First-principles data

Within CCSD(T)//ωB97X-D3(BJ), the gas-phase dissociative ionization e⁻ + AlCl2(NMe3) → AlCl(NMe3)⁺ + Cl + 2 e⁻ (remark: not checked against measurements) is found to have a thermochemical threshold energy at 0 K of 10.66 eV.
the gas-phase dissociative electron attachment e⁻ + InMe(OMe)2 → InMe(OMe) + OCH3⁻ was studied in r2SCAN-D4//ωB97X-D3(BJ) (remark: not checked against measurements), where its thermochemical threshold energy at 0 K equals 1.41 eV.
Within r2SCAN-D4//ωB97X-D3(BJ), the gas-phase dissociative electron attachment e⁻ + MoSF4 → MoF4⁻ + S (remark: not checked against measurements) is found to have a thermochemical threshold energy at 0 K of 2.02 eV.
the gas-phase dissociative electron attachment e⁻ + RuCpCl(CO)2 → RuCl(CO)2 + Cp⁻ was studied in r2SCAN-D4//ωB97X-D3(BJ) (remark: not checked against measurements), where its thermochemical threshold energy at 0 K equals 1.54 eV.
InBr⁺ formation from gas-phase InHBr (e⁻ + InHBr → InBr⁺ + H + 2e⁻) was studied in CCSD(T)//ωB97X-D3(BJ) (remark: not checked against measurements), where its thermochemical threshold energy at 0 K equals 10.02 eV.
Within B2GP-PLYP-D3(BJ)//ωB97X-D3(BJ), the gas-phase dissociative ionization e⁻ + Si(CF3)F → SiF + CF3⁺ + 2 e⁻ (remark: not checked against measurements) is found to have a thermochemical threshold energy at 0 K of 11.99 eV.
Within ωB97M-V//ωB97X-D3(BJ), the gas-phase dissociative ionization e⁻ + AlF3(NHMe2) → AlF3 + HNMe2⁺ + 2 e⁻ (remark: not checked against measurements) is found to have a thermochemical threshold energy at 0 K of 10.11 eV.
the gas-phase dissociative ionization e⁻ + i-C3F7CN → i-C3F7 + CN⁺ + 2 e⁻ (parent molecule: heptafluoroisobutyronitrile) was studied in ωB97M-V//ωB97X-D3(BJ), where its thermochemical threshold energy at 0 K equals 18.75 eV.
the gas-phase dissociative electron attachment e⁻ + Mo(NtBu)2(NMe2)2 → Mo(NtBu)2(NMe2)⁻ + NMe2 was studied in PBE0-D3(BJ)//ωB97X-D3(BJ) (remark: not checked against measurements), where its thermochemical threshold energy at 0 K equals 2.13 eV.
Within CCSD(T)//ωB97X-D3(BJ), the gas-phase dissociative electron attachment e⁻ + SiH3(NH2) → SiH3 + NH2⁻ (remark: not checked against measurements) is found to have a thermochemical threshold energy at 0 K of 3.61 eV.
the gas-phase dissociative ionization e⁻ + LaH(OMe)2 → La(OMe)2 + H⁺ + 2 e⁻ was studied in CCSD(T)//ωB97X-D3(BJ) (remark: not checked against measurements), where its thermochemical threshold energy at 0 K equals 16.36 eV.
Within PBE0-D3(BJ)//ωB97X-D3(BJ), the gas-phase dissociative electron attachment e⁻ + ZrCpBr3 → ZrCpBr2 + Br⁻ (remark: not checked against measurements) is found to have a thermochemical threshold energy at 0 K of 0.76 eV.
the gas-phase dissociative ionization e⁻ + HfMeF3 → HfF3⁺ + CH3 + 2 e⁻ was studied in PBE0-D3(BJ)//ωB97X-D3(BJ) (remark: not checked against measurements), where its thermochemical threshold energy at 0 K equals 11.42 eV.
the gas-phase dissociative electron attachment e⁻ + PhCF3 → Ph + CF3⁻ (parent molecule: trifluoromethylbenzene) was studied in PBE0-D3(BJ)//ωB97X-D3(BJ) (remark: not checked against measurements), where its thermochemical threshold energy at 0 K equals 3.04 eV.
the gas-phase dissociative electron attachment e⁻ + Si(SiMe3)Cl2 → SiCl2⁻ + SiMe3 was studied in ωB97M-V//ωB97X-D3(BJ) (remark: not checked against measurements), where its thermochemical threshold energy at 0 K equals 0.61 eV.
Within r2SCAN-D4//ωB97X-D3(BJ), the gas-phase dissociative ionization e⁻ + SbCl3(PH3) → SbCl2(PH3)⁺ + Cl + 2 e⁻ (remark: not checked against measurements) is found to have a thermochemical threshold energy at 0 K of 10.18 eV.
the gas-phase dissociative electron attachment e⁻ + PPhCl2 → PPhCl + Cl⁻ was studied in r2SCAN-D4//ωB97X-D3(BJ) (remark: not checked against measurements), where its thermochemical threshold energy at 0 K equals -0.38 eV.
Within CCSD(T)//ωB97X-D3(BJ), the dissociative attachment of a free electron to Re(O)H (gas phase, products ReO⁻ and H) (remark: not checked against measurements; some of this molecule's thresholds have a large triples correction; a ground state's spin is unsure) is found to have a thermochemical threshold energy at 0 K of 1.66 eV.
Within B2GP-PLYP-D3(BJ)//ωB97X-D3(BJ), the formation of the HfF2⁺/F⁻ ion pair in electron collisions with free HfF3 molecules (remark: not checked against measurements) is found to have a thermochemical threshold energy at 0 K of 11.02 eV.
Within r2SCAN-D4//ωB97X-D3(BJ), the gas-phase dissociative electron attachment e⁻ + Ir(MeCp)(C4H6) → Ir(MeCp)⁻ + 1,3-C4H6 (ligand: butadiene) (remark: not checked against measurements) is found to have a thermochemical threshold energy at 0 K of 3.55 eV.
Within CCSD(T)//ωB97X-D3(BJ), the gas-phase dissociative ionization e⁻ + CHFI → CHF + I⁺ + 2 e⁻ (remark: not checked against measurements) is found to have a thermochemical threshold energy at 0 K of 12.27 eV.
the dissociative attachment of a free electron to SO2I2 (gas phase, products SOI2⁻ and O) was studied in r2SCAN-D4//ωB97X-D3(BJ) (remark: not checked against measurements), where its thermochemical threshold energy at 0 K equals 1.08 eV.
Within B2GP-PLYP-D3(BJ)//ωB97X-D3(BJ), the gas-phase ion-pair formation e⁻ + OPh → Ph⁺ + O⁻ + e⁻ (parent molecule: phenoxyl radical) (remark: not checked against measurements; spin-contaminated) is found to have a thermochemical threshold energy at 0 K of 11.99 eV.
the gas-phase ion-pair formation e⁻ + Mo(CO)2(CNMe) → Mo(CO)2⁺ + CNMe⁻ (as loosely held pieces) + e⁻ (CNMe: methyl isocyanide) was studied in CCSD(T)//ωB97X-D3(BJ) (remark: not checked against measurements; some of this molecule's thresholds have a large triples correction), where its thermochemical threshold energy at 0 K equals 9.52 eV.
Within ωB97M-V//ωB97X-D3(BJ), the ionizing electron–Ni(CO)3(PH3) collision in the gas phase that yields the Ni(CO)3 cation, a neutral PH3 fragment and 2 free electrons (remark: not checked against measurements; far from the other functionals; the double hybrid and the other functionals disagree) is found to have a thermochemical threshold energy at 0 K of 8.42 eV.
the gas-phase dissociative electron attachment e⁻ + CF3SH → CF3 + SH⁻ (parent molecule: trifluoromethanethiol) was studied in CCSD(T)//ωB97X-D3(BJ) (remark: not checked against measurements), where its thermochemical threshold energy at 0 K equals 1.03 eV.
NCCC⁺ formation from gas-phase HC3N (e⁻ + HC3N → NCCC⁺ + H + 2e⁻) (parent molecule: cyanoacetylene) was studied in B2GP-PLYP-D3(BJ)//ωB97X-D3(BJ) (remark: this method's mean absolute error is over its lab check's limit; spin-contaminated), where its thermochemical threshold energy at 0 K equals 17.62 eV.
the gas-phase ion-pair process e⁻ + SiF(NH2)2 → SiF(NH2)⁺ + NH2⁻ + e⁻ was studied in B2GP-PLYP-D3(BJ)//ωB97X-D3(BJ) (remark: not checked against measurements), where its thermochemical threshold energy at 0 K equals 11.08 eV.
Within B2GP-PLYP-D3(BJ)//ωB97X-D3(BJ), the process e⁻ + Pt(CO)4 → Pt(CO)3⁻ + CO (DEA, gas phase) (remark: not checked against measurements) is found to have a thermochemical threshold energy at 0 K of -0.59 eV.
Within CCSD(T)//ωB97X-D3(BJ), dissociative electron ionisation of an isolated PdF4 molecule giving neutral PdF3, F⁺ and 2 outgoing electrons (remark: not checked against measurements) is found to have a thermochemical threshold energy at 0 K of 18.78 eV.
Within r2SCAN-D4//ωB97X-D3(BJ), the ionizing electron–SnCl(OH) collision producing SnCl + OH⁺ + 2e in the gas phase (remark: not checked against measurements) is found to have a thermochemical threshold energy at 0 K of 16.95 eV.
Within CCSD(T)//ωB97X-D3(BJ), the gas-phase dissociative electron attachment e⁻ + Ti(SiH3)Cl3 → Ti(SiH3)Cl2 + Cl⁻ (remark: not checked against measurements; some of this molecule's thresholds have a large triples correction) is found to have a thermochemical threshold energy at 0 K of 0.92 eV.